{"formula": "α-gallium(III) nitride", "case": "Rh interstitial, charge +2, spin 1/2, about Cs symmetry, nucleus: Ga with 4 N at 1.82 to 2.11 Å and 1 Rh at 2.30 Å, 2.3 Å from the atom with the most spin, mean of 2 alike", "xc": "PBEsol on HSE06 geometries", "nuclear quadrupole coupling constant (NQCC) of gallium-69 [MHz]": -65.7, "spin density integrated over the atom's Voronoi cell [electrons]": -0.001}